compound, symmetry, theory, remark, mixing enthalpy with respect to P6/mmm LaNi₅ and P6/mmm LaCu₅ [meV atom⁻¹]
LaCu4Ni, Cmmm, SCAN, doubtful: it includes the strain energy of another functional's geometry, -14.65